First-principles data

ordered Mg₀.₅Zn₀.₅S₀.₇₅Se₀.₂₅ (P3m1), uniaxial [11-20] strain of +1% by r2SCAN => mean lateral strain ε_lat -0.320 %
3R-CuLaO₂, uniaxial [11-20] strain of +3% by HSE06 => mean lateral strain ε_lat -0.808 %
In2Al5P3As4 (R3m), -4.5% uniaxial strain along [0001] by r2SCAN => mean lateral strain ε_lat 1.022 %
AlBN₂ (R3m), uniaxial [0001] strain of -1.5% by r2SCAN => mean lateral strain ε_lat 0.229 %
ordered Ba₀.₇₅Ca₀.₂₅Se (P4/mmm), uniaxial [110] strain of -4.5% by r2SCAN => mean lateral strain ε_lat 0.670 %
ordered Ge₀.₅Si₀.₅C (R3m), uniaxial [0001] strain of +1% by r2SCAN => mean lateral strain ε_lat -0.066 %
CrF₆Zn (R-3), uniaxial [0001] strain of -2.4% by HSE06 => mean lateral strain ε_lat 1.193 %
hcp Al, uniaxial [0001] strain of -0.8% by r2SCAN => mean lateral strain ε_lat 0.143 %
1T-S₂Ti, uniaxial [11-20] strain of +1% by r2SCAN+D3(BJ) => mean lateral strain ε_lat -0.190 %
LiNbO3-type LiO₃Ta, uniaxial [0001] strain of -1.5% by r2SCAN => mean lateral strain ε_lat 0.442 %
ordered CdS₀.₂Se₀.₆Te₀.₂ (R3m), uniaxial [11-20] strain of -1.2% by r2SCAN => mean lateral strain ε_lat 0.416 %
B₅N₄P (I-4), uniaxial [001] strain of +2.4% by r2SCAN => mean lateral strain ε_lat -0.415 %
BaBiO₆Pt (P312), uniaxial [11-20] strain of -0.5% by r2SCAN => mean lateral strain ε_lat 0.203 %
CuLaSi (P6₃/mmc), uniaxial [11-20] strain of -4.5% by r2SCAN => mean lateral strain ε_lat 1.633 %
2H-Se₂Ta, uniaxial [1-100] strain of +0.8% by r2SCAN+D3(BJ) => mean lateral strain ε_lat -0.167 %
wurtzite GaP, uniaxial [11-20] strain of +1.6% by r2SCAN => mean lateral strain ε_lat -0.337 %